Simulation summary

* 4H-SiC, Mg–F complex (MgSi–FC), 4H polytype, charge 0, spin 1/2, on the hexagonal site of C and the quasi-cubic site of Si, about C1 symmetry, nucleus: F with 2 Si at 1.80 to 2.03 Å and 1 Mg at 2.06 Å, part of the defect, 2.62 Å from the atom with the most spin: PBEsol on HSE06 geometries (remark: this charge is never the stable one) ∫(ρ↑ − ρ↓) dV over the atom's Voronoi cell 0.104 electrons
* o-HfO2 (#29), Y–Al complex (YHf–AlHf), charge -1, spin 1/2, about C1 symmetry, nucleus: Hf with 7 O at 2.06 to 2.30 Å, 3.58 Å from the atom with the most spin: r2SCAN on HSE06 geometries (remark: this charge is never the stable one; the electron may be partly the host's own) ∫(ρ↑ − ρ↓) dV over the atom's Voronoi cell -0.001 electrons